[B3LYP-D4/C-PCM] first intermediate in the aqueous cleavage of the Si-O bond of Si(OH)3-OGe(OH)3 (a cluster model of SiGe's oxide) by water, 3 further explicit waters, in pure water, associative path; at this point: adduct: Si-O bond distance (bond to the leaving group) = 1.651 angstrom
[B3LYP-D4/C-PCM] the third transition state in the aqueous cleavage of the Si-O bond of Si(OH)2(O⁻)-OSiH3 (a cluster model of SiO2 in an alkali) by acid hydrolysis with H3O⁺, 3 further explicit waters, etchant at 1 mol/L, associative path; at this point: Si-O breaks and H transfer: Si-O bond distance (bond to the leaving group) = 1.891 angstrom, absolute value of the imaginary frequency = 590 cm⁻¹